Q: What does r2SCAN meta-GGA give for orthorhombic Y2CuSb (No. 38)?
A: The enthalpy of formation is -0.8 eV/atom.

Task: estimate the r²SCAN+U+rVV10 shifted to the HSE06 gap result for VI3 (C2/c).
Answer: long-wavelength refractive index 2.39, optical dielectric constant 5.72, refractive index n (λ = 589 nm) 2.68, Δn (long-wavelength limit) 0.255, refractive-index anisotropy at 589 nm 0.372 and direct optical absorption onset E_onset at 1 μm⁻¹ 1.86 eV